## ordered GeSe<sub>0.75</sub>S<sub>0.25</sub> [P-1]
r2SCAN+rVV10 results
in-plane conduction-band effective mass: 1.0 m₀
density-of-states mass of conduction electrons: 0.70 m₀
conduction-band effective DOS at 300 K: 1.5e+19 cm^-3
E<sub>CB2</sub> − E<sub>CB1</sub>: 0.26 eV
hole effective mass: 1.0 m₀
effective mass of holes within the layers: 1.5 m₀

## TiNF [Pmmn]
r2SCAN+rVV10 results
in-plane conduction-band effective mass: 0.51 m₀
density-of-states mass of conduction electrons: 2.2 m₀
conduction-band effective DOS at 300 K: 8.2e+19 cm^-3
E<sub>CB2</sub> − E<sub>CB1</sub>: 0.66 eV
hole effective mass: 0.37 m₀
effective mass of holes within the layers: 0.25 m₀

## AuAsTe [Pca2<sub>1</sub>]
r2SCAN+rVV10 results
in-plane conduction-band effective mass: 0.25 m₀
density-of-states mass of conduction electrons: 0.63 m₀
conduction-band effective DOS at 300 K: 1.3e+19 cm^-3
E<sub>CB2</sub> − E<sub>CB1</sub>: 0.13 eV
hole effective mass: 0.36 m₀
effective mass of holes within the layers: 0.37 m₀

## C<sub>12</sub>H<sub>14</sub>CaN<sub>8</sub> [P2<sub>1</sub>/c]
r2SCAN+rVV10 results
in-plane conduction-band effective mass: 4.5 m₀
density-of-states mass of conduction electrons: 5.6 m₀
conduction-band effective DOS at 300 K: 3.3e+20 cm^-3
E<sub>CB2</sub> − E<sub>CB1</sub>: 0.00 eV
hole effective mass: 6.7 m₀
effective mass of holes within the layers: 4.8 m₀

## monoclinic BiNdI6 [No. 5]
r2SCAN+rVV10 results
in-plane conduction-band effective mass: 1.5 m₀
density-of-states mass of conduction electrons: 2.0 m₀
conduction-band effective DOS at 300 K: 7.2e+19 cm^-3
E<sub>CB2</sub> − E<sub>CB1</sub>: 0.15 eV
hole effective mass: 1.8 m₀
effective mass of holes within the layers: 2.0 m₀

## C<sub>10</sub>H<sub>14</sub>N<sub>3</sub>NaO<sub>5</sub>S [P-1]
r2SCAN+rVV10 results
in-plane conduction-band effective mass: 11 m₀
density-of-states mass of conduction electrons: 6.6 m₀
conduction-band effective DOS at 300 K: 4.3e+20 cm^-3
E<sub>CB2</sub> − E<sub>CB1</sub>: 0.07 eV
hole effective mass: 19 m₀
effective mass of holes within the layers: 14 m₀

## PtOF<sub>2</sub> [Pca2<sub>1</sub>]
r2SCAN+rVV10 results
in-plane conduction-band effective mass: 1.8 m₀
density-of-states mass of conduction electrons: 2.2 m₀
conduction-band effective DOS at 300 K: 8e+19 cm^-3
E<sub>CB2</sub> − E<sub>CB1</sub>: 0.06 eV
hole effective mass: 10 m₀
effective mass of holes within the layers: 8.2 m₀

## SiNF [Pmn2<sub>1</sub>]
r2SCAN+rVV10 results
in-plane conduction-band effective mass: 0.41 m₀
density-of-states mass of conduction electrons: 2.4 m₀
conduction-band effective DOS at 300 K: 9.5e+19 cm^-3
E<sub>CB2</sub> − E<sub>CB1</sub>: 0.00 eV
hole effective mass: 1.4 m₀
effective mass of holes within the layers: 1.1 m₀